Simulation summary

We ran HSE on BaCa$_2$I$_6$ (P$\bar{3}$1m) and found that its theoretical band gap is 4.9 eV. When Li$_5$BaHg$_2$ (R$\bar{3}$m) (wavelength: 555, thickness: 10) is calculated with r²SCAN, the smallest eigenvalue of the plasma frequency tensor is 3.27 eV, the second-highest principal plasma energy divided by the highest is 1, the optical reflectivity at a wavelength of 555 nm is 81 %, the plasmonic figure of merit −ε′/ε″ at 555 nm is 2.45, the CIELAB L* is 91 and the a* is -5. When AuSiSb (R3m) is calculated with r2SCAN with independent particles and r2SCAN's gap, the ion-clamped dielectric constant within the independent-particle approximation (IPA) is 11.35 and the spread in the absorption edge across light polarizations is 0.04 eV. When CsHBrCl (Ima2) is calculated with HSE, the theoretical smallest valence-to-conduction band separation at the same k-point is 5.86 eV. When Ra3SnSe3S (Cmc21) is calculated with r2SCAN+rVV10, averaged at 300 K, the mean hole effective mass m$_h$* is 1.62 m_0. When Zr6RuBiSe (P-6) is calculated with linear response in r2SCAN, the λ is 0.61. When IrSeBr (F-43m) is calculated with r2SCAN+rVV10, the hole effective mass in the heaviest direction is 1.489 m_0, the VB1–VB2 splitting at the VBM is 0.00 eV and the limited electron density-of-states effective mass is 0.91 m_0. When SrCu$_2$O$_2$ (I4$_1$/amd) is calculated with the Bethe-Salpeter equation (on r2SCAN's bands), the S$_1$ exciton binding energy (BSE) is 0.266 eV. When MoReB (Fmmm) is calculated with GGA-PBEsol, the phonon contribution to the resistivity at T = 300 K along the best-conducting axis is 14.13 micro-ohm cm, the ratio of the resistivity along the least conductive direction to that along the most conductive is 2.10, the phonon-limited electrical resistivity at 77 K from the Ziman formula is 2.72 micro-ohm cm, the phonon-limited TCR at 300 K is 0.39 % per K, the electron mean free time in the Drude model at 300 K is 6.1 fs and the PBEsol plasma energy is 6.14 eV. When LiSn$_2$Se$_3$ (P$\bar{3}$m1) is calculated with r2SCAN+rVV10, the theoretical band gap is 0.0 eV. We ran r²SCAN on Li$_5$Pt$_3$Sb$_3$ (R3m) and found that its net magnetization is 0.0 μ_B/atom. When RbCu4S3 (P4/mmm) is calculated with r²SCAN, the ρ is 5.04 g/cm³, the energy above the convex hull of competing phases is 10 meV atom⁻¹, the cohesive energy per atom is 3.67 eV atom⁻¹ and the DOS at the Fermi level is 0.47 per eV per atom. In experiments on it, the density is 4.975 g/cm³ (tetragonal, X-ray density).